a-HfO2 with a surface OH coverage of 6.7 per nm², HfCl4 adsorbed on a full inhibitor layer of octylphosphonic acid (bound by OctPO3H2 + OH* → PC8H17O3* + H* + H2O; 5.0 per nm²), 1.19 nm² cell, gas at 10 Pa
functional: transition-state theory on HSE06-D3(BJ)//r²SCAN+rVV10
remark: not checked against measurements; one patch of a glass that a learned potential made; the reference layer relaxed to a lower form; with estimated vibrations
log10 of the equilibrium fractional coverage by the intact molecule, ignoring reactions (250 °C): -9.4

bare Ru(0001), bis(ethylcyclopentadienyl)ruthenium adsorbed on a full inhibitor layer of 1-hexene (bound by BuCHCH2 → C6H11* + ½ H2; 4.4 per nm²), less one molecule per cell,, 1.57 nm² cell, gas at 10 Pa
functional: transition-state theory on rev-vdW-DF2//r²SCAN+rVV10
remark: not checked against measurements; with estimated vibrations
log10 of the equilibrium fractional coverage by the intact molecule, ignoring reactions (250 °C): -6.7

a-SiO2 with a surface OH coverage of 4.1 per nm², TiBr4 adsorbed on a full inhibitor layer of (dimethylamino)trimethylsilane (bound by SiMe3(NMe2) + H* → SiC3H9* + C2H7N; 2.8 per nm²), less one molecule per cell,, 1.45 nm² cell, gas at 10 Pa
functional: transition-state theory on ωB97M-V//r²SCAN+rVV10
remark: not checked against measurements; one patch of a glass that a learned potential made; the slab has a lower form; with estimated vibrations
log10 of the equilibrium fractional coverage by the intact molecule, ignoring reactions (400 °C): -9.5

clean tungsten (110) surface, tris(methylcyclopentadienyl)yttrium adsorbed on a full inhibitor layer of aniline (bound by aniline → C6H6N* + ½ H2; 2.7 per nm²), less one molecule per cell,, 1.48 nm² cell, gas at 10 Pa
functional: transition-state theory on r²SCAN+rVV10
remark: not checked against measurements; with estimated vibrations
log10 of the equilibrium fractional coverage by the intact molecule, ignoring reactions (250 °C): 0.0

bare Cu(100), MoCl5 adsorbed on a full inhibitor layer of (dimethylamino)trimethylsilane (bound by SiMe3(NMe2) → SiC5H14N* + ½ H2; 2.0 per nm²), less one molecule per cell,, 1.01 nm² cell, gas at 10 Pa
functional: transition-state theory on rev-vdW-DF2//r²SCAN+rVV10
remark: not checked against measurements; with estimated vibrations
log10 of the equilibrium fractional coverage by the intact molecule, ignoring reactions (400 °C): 0.0

TiN (100), bare, H2 adsorbed on a full inhibitor layer of butyltrihydroxysilane (bound by Si(nBu)(OH)3 → SiC4H11O3* + ½ H2; 5.6 per nm²), 1.78 nm² cell, gas at 10 Pa
functional: transition-state theory on r²SCAN+rVV10
remark: this method missed its lab check on layers' densities and losses
log10 of the equilibrium fractional coverage by the intact molecule, ignoring reactions (250 °C): -6.9